C6H2O2F4 [P21/c] | r²SCAN+rVV10 | mean Bader basin volume (C) 7.7 Å³ | mean Bader basin volume (H) 1.6 Å³ | mean Bader basin volume (O) 15.9 Å³ | mean Bader basin volume (F) 14.9 Å³